DFT results

| crystal | symmetry | system | theory | displacement of S from the lattice site [Å] |
|---|---|---|---|---|
| diamond (C) | - | sulfur on a lattice site, defect charge +1, spin magnetic moment 1 μB | r2SCAN | 0.15 |
| diamond cubic Si | - | sulfur on a lattice site, defect charge +1, spin magnetic moment 1 μB | r2SCAN | 0.01 |
| cubic BAs | F-43m | S on As's site, charge +1 | r2SCAN | 0.00 |